| crystal | symmetry | case | theory | result |
|---|---|---|---|---|
| iron(II) molybdate | Cmcm, no. 63 | - | r2SCAN+U | net magnetic moment 0.00 μB per atom |
| intermetallic La2Co17 | R-3m, no. 166 | transition: Curie | PBE force theorem | Curie-Weiss temperature by the force theorem 1500 K; magnon bandwidth by the force theorem 675 meV; spin-wave stiffness by the force theorem 688 meV Å² |